First-principles data

We ran rev-vdW-DF2 on the band of the rock of CH3 bonded to Si (mixed with the antisymmetric Si-C stretch of CH3 bonded to Si; the 3rd highest in wavenumber of 3 such; one mode per cell) at the reacting site after the step SiMe2(NMe2)2 → SiMe2(NMe2)* + NMe2* on clean (-111) facet of m-HfO2 (1.3 nm² per periodic cell) (remark: not checked against measurements; the product may have lower forms) and found that its IR intensity per cell with the field normal to the surface is 0.4 km/mol.
When the band of the bend of OH bonded to two Sr (mixed with the Ti-O stretch of OH bonded to two Sr and Ti; skeletal bend at OH bonded to two Sr and Ti; 5 modes per cell) on hydroxylated tetragonal SrTiO3(001), SrO-ended, with 3.3 OH that bridge two Sr and 3.3 lattice OH per nm² (1.2 nm² per periodic cell) is calculated with r²SCAN+rVV10 (remark: not checked against measurements; the real surface's full reconstruction is left out), the IR intensity per cell with the field normal to the surface is 0.1 km/mol.
We ran r²SCAN+rVV10 on the band of the Mo-Cl stretch of Cl bonded to Mo (the lower in wavenumber of 2 such; one mode per cell) at the reacting site after the step O-MoCl4* + H2O → O-MoCl3(OH)* + HCl (earlier: MoCl5 binds at O-H and loses Cl as HCl) on hydroxylated α-Al2O3(0001), with 15.3 bridging OH per nm² (1.4 nm² cell) (remark: not checked against measurements; the product may have lower forms; less sure, as it couples to atoms that were held) and found that its IR intensity per cell with the field normal to the surface is 1.2 km/mol.
We ran PBEsol on the band of the antisymmetric N-C stretch of CH2 bonded to C and N (mixed with the rock of CH3 bonded to C; 3 modes per cell) at the reacting site after the step O-H* + Hf(NEt2)4 → O-Hf(NEt2)3* + HNEt2 on α-cristobalite SiO2(101) surface with 4.9 single silanol groups per nm² (1.6 nm² per periodic cell) (remark: not checked against measurements; the product may have lower forms; rough, from few k-points) and found that its per-cell infrared absorption intensity summed over x and y in the surface plane is 100 km/mol.
When the band of the umbrella of CH3 bonded to N (mixed with the antisymmetric deformation of CH3 bonded to N; 2 modes per cell) at the reacting site after the step SiMe3(NMe2) → SiMe3* + NMe2* on W(110), with half a layer of O in threefold hollows (2×1) (1.1 nm² cell) is calculated with r²SCAN+rVV10 (remark: not checked against measurements; the product may have lower forms), the IR intensity per cell with the field normal to the surface is 0.1 km/mol.
When the band of the up-and-down vibration of H bonded to three Ru (2 modes per cell) at the reacting site after the step H2 → H* + H* (H2 dissociates at a bond to H) on Ru(0001), with a quarter layer of O in hcp hollows (2×2) (1.0 nm² cell) is calculated with r²SCAN+rVV10 (remark: not checked against measurements; the product may have lower forms), the IR intensity per cell with the field normal to the surface is 0.6 km/mol.
When the band of the bend of SiH bonded to three Si (2 modes per cell) at the reacting site before the step BH3(g) + H* → BH2* + H2(g) (at a surface Ge atom next to Si) on H-terminated Si(001)-(2×1) (2.4 nm² per periodic cell) is calculated with PBEsol (remark: not checked against measurements), the IR intensity per cell with the field normal to the surface is 0.1 km/mol.
When the band of the antisymmetric deformation of CH3 bonded to Si (6 modes per cell) at the reacting site after the step O-H* + SiMe3(NMe2) → O-SiMe3* + HNMe2 on OH/H-terminated GaAs(110) (one OH on each surface Ga, one H on each surface As) (1.4 nm² per periodic cell) is calculated with r²SCAN+rVV10 (remark: not checked against measurements; the product may have lower forms), the IR intensity per cell with the field normal to the surface is 7.6 km/mol.